First-principles data

epsilon-Cu₃Sn in Pmmn was studied in r²SCAN, where its rms displacement along one axis at 0 K (Cu) equals 0.048 Å and its rms displacement along one axis at 0 K (Sn) equals 0.037 Å.

the magnesium zinc sulfide MgZnS₂ in Pmn2₁ was studied in r²SCAN, where its elastic constant (C44) equals 23.6 GPa, its elastic constant (C55) equals 24.1 GPa and its elastic constant (C66) equals 24.2 GPa.

Within r²SCAN, SrAl₂Si₂O₈ (strontium aluminosilicate) in C2/c (T = 300 K) is found to have a cubic forces at classical thermal displacements percent of harmonic of 13, a four phonon percent of heat carrying phonons scattering of 15 and a tunnelling percent of conductivity of 45.

Mobile holes (h⁺) in zircon-type erbium orthovanadate was studied in HSE, where its Seebeck coefficient at 900 K (doping 1e+18 per cm³) equals 869 μV/K, its Seebeck coefficient at 900 K (doping 1e+19 per cm³) equals 671 μV/K, its Seebeck coefficient at 900 K (doping 1e+20 per cm³) equals 473 μV/K and its Seebeck coefficient at 900 K (doping 1e+21 per cm³) equals 278 μV/K.

Within r²SCAN+U, SrNi₃(CO₃)₄ in R32 (T = 300 K) is found to have a frequency below which heat is carried (50%) of 72 cm-1 and a frequency below which heat is carried (90%) of 189 cm-1.

Within HSE06+SOC, mobile electrons in AsP₃ in Cm is found to have a highest power factor over relaxation time (with a coefficient of at least 100 microvolt per K, 300 K) of 19 ×10¹⁰ W/(m K² s).

Mobile electrons in La₄N₂Se₃ in C2/c was studied in r²SCAN+SOC, where its Seebeck coefficient at 300 K (doping 1e+18 per cm³) equals -573 μV/K, its Seebeck coefficient at 300 K (doping 1e+19 per cm³) equals -375 μV/K, its Seebeck coefficient at 300 K (doping 1e+20 per cm³) equals -182 μV/K and its Seebeck coefficient at 300 K (doping 1e+21 per cm³) equals -30 μV/K.

Mobile electrons in BaAs₂F₈ in C2/m was studied in HSE06+SOC, where its highest power factor over relaxation time (300 K) equals 12 ×10¹⁰ W/(m K² s), its highest power factor over relaxation time (600 K) equals 23 ×10¹⁰ W/(m K² s) and its highest power factor over relaxation time (900 K) equals 31 ×10¹⁰ W/(m K² s).

the calcium zinc titanium oxide CaZn₂Ti₂O₇ in Imm2 was studied in r²SCAN, where its electronic permittivity equals 4.51, its ionic permittivity equals 12.2, its refractive index equals 2.12, its birefringence equals 0.186, its reflectance below the gap equals 0.129 and its electronic polarisability equals 18.2 Å³ per formula unit.

Ba₃(BO₃)As in P6₃/mmc was studied in r²SCAN, where its isochoric specific heat at 298 K equals 0.292 J/(g K).

Li₂FeSiO₄ (lithium iron silicate) in Pmn2₁ was studied in r²SCAN+U, where its rms displacement along one axis at 298 K (Li) equals 0.102 Å, its rms displacement along one axis at 298 K (Fe) equals 0.088 Å, its rms displacement along one axis at 298 K (Si) equals 0.069 Å and its rms displacement along one axis at 298 K (O) equals 0.084 Å.

Ag(BF4)2 in C2/m was studied in r²SCAN+rVV10 and HSE06, where its electronic permittivity equals 2.29, its ionic permittivity equals 3.14, its refractive index equals 1.51, its birefringence equals 0.220, its reflectance below the gap equals 0.042 and its electronic polarisability equals 8.79 Å³ per formula unit.

Within HSE06+SOC, electrons in CaSi2O5 in P-1 is found to have a Seebeck coefficient at 600 K (doping 1e+18 per cm³) of -482 μV/K, a Seebeck coefficient at 600 K (doping 1e+19 per cm³) of -287 μV/K and a Seebeck coefficient at 600 K (doping 1e+20 per cm³) of -116 μV/K.

VF₅ (vanadium pentafluoride) in Pnma was studied in r²SCAN and r²SCAN+rVV10, where its highest polar longitudinal frequency equals 851 cm-1.

Within r²SCAN, the strontium calcium zinc phosphide SrCaZnP₂ in Cmc2₁ (T = 300 K) is found to have a lattice thermal conductivity (a) of 4.1 W/(m K), a lattice thermal conductivity (b) of 1.1 W/(m K) and a lattice thermal conductivity (c) of 2.0 W/(m K).

NiPt(BO₃)₂ in R3̄ (T = 300 K) was studied in r²SCAN+U, where its lattice thermal conductivity equals 31 W/(m K), its isotopically pure lattice thermal conductivity equals 31 W/(m K), its lattice thermal conductivity in 100 nm grains equals 14 W/(m K), its lattice thermal diffusivity equals 11 mm²/s, its isochoric heat capacity equals 2.76 MJ/(m³ K) and its heat capacity weighted anharmonic linewidth percent of frequency equals 0.79.